Calculated properties

a Ga dangling bond (backed by three N) near the interface of SiO2 on the polar faces of Al0.25Ga0.75N, 0.6 Å into the Al0.25Ga0.75N from interface 1, the metal face, (0001), of Al0.25Ga0.75N against SiO2, total charge 0, reaction: among the atoms of Ga• + H2O, a step that breaks Ga-O and O-H and forms Al-O, Ga-H, Ga-O and Ga-O by HSE06 (remark: one path at one site in one model; an end point may not be fully relaxed; may include a change elsewhere in the stack; the reactants have a lower arrangement; not checked against measurements) => EIS − E(DB⁰) − E(H2O, gas) -1.32 eV